Computed values

When orthorhombic MgCu14Ga (Amm2) is calculated with r2SCAN, the mean Bader charge on magnesium atoms is 1.58 e, the mean Bader charge on copper atoms is -0.11 e and the mean Bader charge on gallium atoms is -0.10 e.

When C13H17NO3SSe2 (P-1) is calculated with r2SCAN+rVV10, the mean Bader charge on carbon atoms is 0.02 e, the mean Bader charge on hydrogen atoms is 0.11 e, the mean Bader charge on oxygen atoms is -1.32 e, the mean Bader charge on nitrogen atoms is -1.43 e, the mean Bader charge on selenium atoms is 0.01 e and the mean Bader charge on sulfur atoms is 3.19 e.